Computed values

Within r2SCAN meta-GGA, CuNiPdSe4 in Imma is found to have a Curie temperature of 235 K, a mean field temperature of 308 K and a Curie Weiss temperature of 308 K. Substitutional lanthanum on the barium site in BaZn(BO<sub>3</sub>)F in No. 174 (in the growth that favours it most) was studied in r²SCAN with HSE06 band edges (remark: further charges may be stable), where its formation energy with Fermi level at valence band top (charge +1) equals -2.54 eV. Within r²SCAN with HSE06 band edges, substitutional aluminum on the hafnium site in orthorhombic perovskite strontium hafnate in No. 62 (in the growth that favours it most) is found to have a formation energy with Fermi level in mid gap of -0.13 eV. Within r²SCAN+U, CuHgPtO<sub>4</sub> in No. 74 is found to have a quadrupole coupling size (Hg) of 83.3 MHz and a highest NQR line (Hg) of 47.2 MHz.